{"formula": "cubic palladium (Pd)", "sg": "Fm-3m", "xc": "GGA-PBE", "ħω_p (directional average) [eV]": 7.038, "direction-averaged ρλ [10⁻¹⁶ Ω m²]": 4.316, "measured": "plasma energy = 6.5 eV (crystalline, Drude fit)"}
{"formula": "tetragonal CuRh", "sg": "P4/mmm", "xc": "GGA-PBEsol", "ħω_p (directional average) [eV]": 6.809, "basal-plane Drude plasma energy ħω_p [eV]": 7.242, "ħω_p,c [eV]": 5.850, "direction-averaged ρλ [10⁻¹⁶ Ω m²]": 4.422, "in-plane ρ0 × λ (⊥ c) [10⁻¹⁶ Ω m²]": 4.018, "product of resistivity and electron mean free path along the c direction [10⁻¹⁶ Ω m²]": 5.538}
{"formula": "tetragonal AuPt", "sg": "P4/mmm", "xc": "GGA-PBEsol", "ħω_p (directional average) [eV]": 6.852, "basal-plane Drude plasma energy ħω_p [eV]": 7.051, "ħω_p,c [eV]": 6.435, "direction-averaged ρλ [10⁻¹⁶ Ω m²]": 7.597, "in-plane ρ0 × λ (⊥ c) [10⁻¹⁶ Ω m²]": 6.987, "product of resistivity and electron mean free path along the c direction [10⁻¹⁶ Ω m²]": 9.206}
{"formula": "L12 Au3Pt", "sg": "Pm-3m", "xc": "GGA-PBEsol", "ħω_p (directional average) [eV]": 6.890, "direction-averaged ρλ [10⁻¹⁶ Ω m²]": 9.534}
{"formula": "L10 AuPd", "xc": "WC", "ħω_p (directional average) [eV]": 6.194, "basal-plane Drude plasma energy ħω_p [eV]": 6.369, "ħω_p,c [eV]": 5.830, "direction-averaged ρλ [10⁻¹⁶ Ω m²]": 9.673, "in-plane ρ0 × λ (⊥ c) [10⁻¹⁶ Ω m²]": 8.668, "product of resistivity and electron mean free path along the c direction [10⁻¹⁶ Ω m²]": 12.60}
{"formula": "tetragonal CuPt", "sg": "P4/mmm", "xc": "DFT-LDA", "ħω_p (directional average) [eV]": 6.979, "basal-plane Drude plasma energy ħω_p [eV]": 7.196, "ħω_p,c [eV]": 6.522, "direction-averaged ρλ [10⁻¹⁶ Ω m²]": 6.447, "in-plane ρ0 × λ (⊥ c) [10⁻¹⁶ Ω m²]": 5.779, "product of resistivity and electron mean free path along the c direction [10⁻¹⁶ Ω m²]": 8.385}
{"formula": "cubic AlBeCo2", "sg": "Fm-3m", "xc": "PBE+rVV10L", "ħω_p (directional average) [eV]": 5.556, "direction-averaged ρλ [10⁻¹⁶ Ω m²]": 9.140}